Simulation summary

Ti3RuZn2 (space group I4/mmm), I4/mmm order with 67% unlike pairs
functional: PET-OMat-S (machine-learned potential)
formation energy: -0.33 eV per atom

CaIn2SnO6 (space group R-3)
functional: SevenNet-0 (machine-learned potential)
elastic constant C44: 32.36 GPa
Poisson's ratio (Hill average): 0.281
longitudinal speed of sound in a polycrystal: 5.358 km/s
transverse speed of sound in a polycrystal: 2.958 km/s
elastic Debye temperature: 399.1 K

CuScSeTe (space group R3m)
functional: DFT (PBEsol)
lattice constant a: 4.309 Å
lattice constant c: 19.54 Å
density: 4.995 g/cm³
mean distance to the nearest neighbour: 2.539 Å

BaSiO3 (space group P212121), -2.4% biaxial strain in the (100) plane
functional: r2SCAN meta-GGA
mean electron effective mass: 0.43 electron masses